Computed values

formula & system & method & remark & result \\
\hline
Ge-substituted GaP (F-43m, Ga-site dopant fraction 6.25%, dopant concentration 1.5×10²¹ cm⁻³) & without spin-orbit coupling, periodic arrangement of neutral dopant atoms, undoped bulk r2SCAN cell dimensions & r2SCAN & not checked against measurements & height of the Fermi level above the conduction band bottom for rigid-band doping of the pure crystal to the same free-electron density 0.309 eV; Fermi-level DOS of the undoped crystal in the rigid-band approximation (RBA) at the same electron density n 9.7e+21 per eV per cm³ \\
hafnon (hafnium(IV) silicate) & cobalt replacing hafnium (Co_Hf), charge -2, spin 3/2, about Cs symmetry, nucleus: Hf with 8 O at 2.04 to 2.33 Å, 3.5 Å from the atom with the most spin & HSE06 & - & Voronoi atomic spin population ρ 0.001 electrons; d-projected spin magnetization within the atom's PAW sphere 0.001 electrons \\
MoOCl3(a) → MoOCl2(a) + Cl(a) on the Mo(110) surface with a preadsorbed aluminum density of 14.3 atoms/nm² & simulation cell of 1.12 nm² in the surface plane & r2SCAN+rVV10//rev-vdW-DF2 & the same calculation in rev-vdW-DF2 missed its lab check on clean surfaces' barriers & transition-state energy relative to the gas-phase reactant -3.85 eV; E_TS(covered) − E_TS(clean), both relative to the gas phase 1.73 eV \\
hydroxylated α-cristobalite SiO2(101) (single silanols, 4.9 OH/nm²) & reaction O-H* + Ta(NtBu)(NMe2)3 → O-Ta(NtBu)(NMe2)2* + HNMe2 (first ligand exchange), periodic cell with a 1.63 nm² cross section & HSE06-D3(BJ)//r2SCAN+rVV10 with a ωB97M-V cluster correction & r2SCAN+rVV10 missed its lab check on barriers; a barrierless path may exist; a lower path may exist & intrinsic activation energy (adsorbed state to transition state) 0.16 eV; ΔE‡ relative to separated reactants -1.02 eV; reverse activation barrier E_a,r with respect to the adsorbed products 1.53 eV; overall kinetic barrier (largest E_later − E_earlier over all pairs of states, counting desorption) 0.96 eV \\